Simulation summary

SCAN gives a V_S (q = 0) center in lead sulphide (space group P6_3mc) (in the lead-rich limit, using a cell of 36 atoms) (remark: doubtful: it includes the strain energy of another functional's geometry) a formation energy of 0.97 eV.
PBEsol gives a neutral La interstitial in La5Bi3 (space group P63/mcm) (32-atom cell, La-rich) (remark: doubtful: it includes the strain energy of another functional's geometry) a formation energy of 1.56 eV.
vdW-DF-cx predicts that a V_P (q = 0) center in cristobalite-like boron orthophosphate (supercell size: 30 atoms, reference: pure elements) (remark: doubtful: it includes the strain energy of another functional's geometry) has a formation energy of 15.25 eV.
AM05 gives a Sn_Ge (q = 0) center (site 2 of 5) in ordered Ge2.5Sn0.5N4 (space group Pm) (supercell size: 28 atoms, reference: pure elements) (remark: doubtful: it includes the strain energy of another functional's geometry) a formation energy of 1.39 eV.
PBEsol gives a Ge_Sn (q = 0) center (site 2 of 2) in ordered Sn0.75Ge0.25O2 (space group Immm) (supercell size: 24 atoms, reference: pure elements) a formation energy of 0.41 eV.
PBE gives a Se_S (q = 0) center (next to 1 Cd and 3 Hg) in Cd4Hg2S3Se3 (space group P3m1) (supercell size: 36 atoms, reference: pure elements) a formation energy of -0.10 eV.
optB86b-vdW gives a Se_Te (q = 0) center (6-fold site) in ordered Sb2Se1.5Te1.5 (space group P-1) (supercell size: 30 atoms, reference: pure elements) (remark: doubtful: it includes the strain energy of another functional's geometry) a formation energy of -0.38 eV.
LDA predicts that an In_Zr (q = 0) center (site 1 of 2) in ScInZr2N4 (space group R3m) (supercell size: 32 atoms, reference: pure elements) (remark: doubtful: it includes the strain energy of another functional's geometry) has a formation energy of 5.78 eV.
PET-MAD-S 1.6 (machine-learned potential) gives a V_Ta (q = 0) center in ordered Ta0.5Nb0.5C (space group P-6m2) (supercell size: 32 atoms, reference: pure elements) a formation energy of 5.10 eV.
LDA gives a neutral Bi vacancy in Na3BiSe4 (space group I-43m) (32-atom cell, from the pure elements) a formation energy of 0.38 eV.
PBEsol gives a H_i (q = 0) center in Ca3GeO (space group Imma) (supercell size: 30 atoms, reference: pure elements) a formation energy of 0.45 eV.
PBEsol gives a neutral Ge vacancy (3-fold site) in Ge2Si3C3Sn2 (space group Cm) (30-atom cell, from the pure elements) (remark: doubtful) a formation energy of 0.53 eV.
PBE predicts that an O_i (q = 0) center in Hf2SnGeO8 (space group Immm) (supercell size: 36 atoms, reference: pure elements) (remark: doubtful: it includes the strain energy of another functional's geometry) has a formation energy of 1.83 eV.
PBEsol gives a V_Cu (q = 0) center in Ti2CuAl (space group Cmmm) (supercell size: 32 atoms, reference: pure elements) a formation energy of 2.11 eV.
PBE+D3(BJ) predicts that a Te_Sb (q = 0) center (site 1 of 3) in BiSb3Te6 (space group P1) (supercell size: 30 atoms, reference: pure elements) (remark: doubtful) has a formation energy of 0.76 eV.
LAK predicts that a V_Se (q = 0) center in wurtzite cadmium(II) selenide (in the cadmium-rich limit, using a cell of 36 atoms) (remark: doubtful: it includes the strain energy of another functional's geometry) has a formation energy of 1.04 eV.